r2SCAN+rVV10 gives a top Mn atom (originally bonded to 5 Cl) carrying 1 PMe3 on MnCl₂ (10-14) (periodic surface cell, 1.58 nm² in area) a Bader charge q of the manganese atom of 1.36 e, a total Bader charge on the ligands of 0.16 e, a Δz(Mn), outward positive of 0.35 Å, a shortest Mn-surface bond distance, d_min of 2.46 Å and a residual coordination number of the Mn atom to the surface of 5.